Mg3CdZn2Se6 [P3m1], neutral Mg on the Zn site (site 2 of 2), 36-atom supercell, referenced to the pure elements by SevenNet-l3i5+D3(BJ) (machine-learned potential) -> energy of formation -1.18 eV
In4AlP4As [Cm], neutral interstitial As, 30-atom supercell, referenced to the pure elements by LAK (remark: doubtful: it includes the strain energy of another functional's geometry) -> energy of formation 3.05 eV
Ba3N [P-31m], neutral B interstitial, 24-atom simulation cell, Ba-rich chemical potentials by MACE-MPA-0 (machine-learned potential) -> energy of formation 0.10 eV
fcc copper, neutral C interstitial, 27-atom supercell, referenced to the pure elements by r2SCAN meta-GGA (remark: doubtful) -> energy of formation 2.76 eV
TiMoS3Te [P3m1], neutral Te on the Mo site, 24-atom supercell, referenced to the pure elements by PET-OMat-S (machine-learned potential) (remark: doubtful: it includes the strain energy of another functional's geometry) -> energy of formation 4.55 eV
beta-MoSi2 [P6222], neutral Li interstitial, 27-atom cell, Mo-rich by WC (remark: doubtful: it includes the strain energy of another functional's geometry) -> energy of formation 4.87 eV
Pb2ZrTiO6 [P4mm], neutral O vacancy (next to 1 Zr), 30-atom cell, from the pure elements by MACE-MPA-0 (machine-learned potential) -> energy of formation 4.94 eV
Ge2As2Te5 [P-3m1], neutral Ge monovacancy, 36-atom supercell, referenced to the pure elements by PET-OMAD-S (machine-learned potential) (remark: doubtful: it includes the strain energy of another functional's geometry) -> energy of formation 0.53 eV
MgCdZn2O4 [Pm], neutral Cd on the Mg site, 32-atom supercell, referenced to the pure elements by MACE-MPA-0 (machine-learned potential) -> energy of formation 3.23 eV
HfSnO4 [P-42_1m], neutral Hf monovacancy, 48-atom supercell, referenced to the pure elements by MACE-MPA-0 (machine-learned potential) -> energy of formation 16.72 eV
Hf3TiS4Se4 [P3m1], neutral S on the Se site (site 1 of 4), 48-atom supercell, referenced to the pure elements by MACE-MPA-0+D3(BJ) (machine-learned potential) -> energy of formation -0.52 eV
BaSrTa2O6 [P4/mmm], neutral O monovacancy (site 2 of 3), 30-atom supercell, referenced to the pure elements by DFT (PBEsol) -> energy of formation 6.41 eV
Al6PN2As3 [P31m], neutral N vacancy, 36-atom cell, from the pure elements by PET-OMAD-S+D3(BJ) (machine-learned potential) -> energy of formation 3.58 eV
Cd2SSe [P3m1], neutral Cu interstitial, 36-atom cell, from the pure elements by PET-OMat-S (machine-learned potential) -> energy of formation 1.34 eV
Zn6SSe5 [P1], neutral Zn monovacancy (site 4 of 6), 24-atom supercell, referenced to the pure elements by DFT-LDA (remark: doubtful: it includes the strain energy of another functional's geometry) -> energy of formation 3.43 eV
In2GaAlN4 [I-4], neutral Ga on the In site (site 1 of 2), 32-atom supercell, referenced to the pure elements by DFT (PBE) (remark: doubtful: it includes the strain energy of another functional's geometry) -> energy of formation -1.17 eV
TaMoN2 [P-3m1], neutral C interstitial, 32-atom supercell, referenced to the pure elements by DFT (PBE) -> energy of formation 3.84 eV
ordered Hf0.5Ti0.5Si2 [F222], neutral Si monovacancy (next to 3 Hf, 9 Si and 2 Ti), 36-atom supercell, referenced to the pure elements by PET-MAD-S 1.6 (machine-learned potential) -> energy of formation 1.90 eV
wurtzite aluminum nitride, neutral N monovacancy, -0.5% biaxial (0001) strain, 36-atom supercell, N-rich conditions by DFT (PBEsol) (remark: doubtful) -> energy of formation 6.12 eV
BaSr2Ti3O9 [P-3m1], neutral Ti monovacancy (site 1 of 2), 30-atom supercell, referenced to the pure elements by DFT (PBEsol) -> energy of formation 15.28 eV
Mo3RuNi2Si3 [P3m1], neutral Si monovacancy (next to 1 Ni and 3 Ru), 36-atom supercell, referenced to the pure elements by DFT (PBE) -> energy of formation 1.82 eV
Mg2TiSiO6 [Cm], neutral Mg monovacancy (6-fold site), 30-atom supercell, referenced to the pure elements by PW91 (remark: doubtful: it includes the strain energy of another functional's geometry) -> energy of formation 7.79 eV
Nb3AlC2 [P63/mmc], neutral Al vacancy, 48-atom cell, from the pure elements by PET-OMAD-S (machine-learned potential) -> energy of formation 2.64 eV
Al2O3 [R3m], neutral O vacancy (site 2 of 3), 35-atom cell, Al-rich by DFT (PBE) -> energy of formation 1.54 eV